Computed values

PBEsol+D3(BJ) run on InGaN2 (I-42d), Cd substituting for Ga, 1 in 8 (remark: doubtful: it includes the strain energy of another functional's geometry) finished: substitution energy E_sub = 3.5 eV
PBE run on Ti3WCN(010) surface (#44), 4.3 Å film finished: mean nearest-neighbor separation = 2.059 Å, extent of the slab's atomic coordinates along the surface normal = 2.539 Å, min. internuclear distance = 2.020 Å
PBEsol run on PbHgS2(11-20) surface (#160), 4.1 Å film finished: calculated minimum direct energy gap = 1.963 eV
r²SCAN run on Co6MoSi6 (P6/mmm), (10-11) surface, 3.7 Å film finished: calculated Eg = 0.0 eV